When electron self-trapping in chalcopyrite-type SnZnSb<sub>2</sub> is calculated with r2SCAN+rVV10 (remark: no self-trapped carrier was found), the trapping energy is 0.00 eV. When the (001) surface of C13H14Cl2N2Pb (P21/m) (ending in 2 H over 2 H and Cl) is calculated with r2SCAN+rVV10, the calculated gap at face is 3.01 eV. We ran r2SCAN with HSE06 band edges on Sb on Sn's site in Ca2TiSnSi2O10 (P-1) and found that its unpaired electrons (charge +1) is 0.00, its unpaired electrons (charge 0) is 1 and its unpaired electrons (charge -1) is 0.00. When a random substitutional alloy of InP<sub>0.033</sub>N<sub>0.967</sub> (#186) is calculated with r²SCAN, the formation energy is -0.09 eV per atom. When the (100) surface of Sr2BiV3O11 (P-1) (ending in half a plane of O over O, half a plane of O and V, from the bulk band edges) is calculated with r²SCAN, the ionization potential is 7.39 eV. We ran r²SCAN on Ga<sub>3</sub>Rh(010) surface (#63) (Ga termination above 2 Ga) and found that its surface energy is 1.27 J/m². We ran r²SCAN on Mn<sub>5</sub>Ge(001) surface (#65) (3 Mn termination above Mn<sub>2</sub>Ge) and found that its work function is 4.45 eV. When PtCe(001) surface (#63) (PtCe termination above PtCe) is calculated with r²SCAN, the work function is 3.04 eV. We ran r²SCAN on SnIn<sub>2</sub>ZnP<sub>4</sub>(110) surface (#121) (P termination above 2 In and, on the other side, ZnSnP<sub>2</sub> termination above P) and found that its mean surface energy is 0.76 J/m², its empty surface states below conduction bottom is 0.21 eV and its mean tensile surface stress averaged over directions is 0.4 N/m. We ran r²SCAN on Ti<sub>3</sub>N(11-23) surface (#167) (N termination above 2 Ti) and found that its work function is 3.97 eV. We ran r²SCAN on PbCuHo(10-10) surface (#186) (a half layer of Ho termination above CuPb) and found that its outer atoms move out from slab middle (Ho) is -0.53 Å. When a native zinc interstitial (Zn<sub>i</sub>) in Zn<sub>2</sub>MgTe<sub>3</sub> (#9) is calculated with HSE (remark: further charges may be stable), the transition level above valence band (+2/0) is 1.32 eV and the transition level below conduction band (+2/0) is 1.27 eV. We ran r2SCAN+rVV10 on the (100) surface of K2MoOCl5 (Pnma) (ending in half a plane of O2Cl2 over Mo, 2 Cl, 2 K, Cl, 2 Cl, Cl, 2 K, 2 Cl, Mo and O2Cl2, from the bulk band edges) and found that its ionization potential is 6.55 eV. When a random substitutional alloy of HfO<sub>0.148</sub>Se<sub>1.852</sub> (#164) is calculated with HSE (remark: The cell didn't keep the structure that is given, since its atoms moved up to 0.9 Å from their sites, so its values are those of a distorted form), the calculated band gap with spin-orbit coupling is 1.16 eV and the least direct gap at the points calculated is 2.41 eV. We ran r2SCAN+rVV10 on HgBa<sub>2</sub>S<sub>3</sub>(100) surface (#62) (Ba termination above S (out of HgS), Ba, S, Hg (out of HgS) and S) and found that its surface energy is 0.77 J/m². We ran r²SCAN on a dilute Al solute in CaNi4Sn2 (I4/mcm) (remark: it replaces Sn) and found that its heat of solution at saturation is 0.66 eV and its change of volume is -6.9 Å³ per solute atom.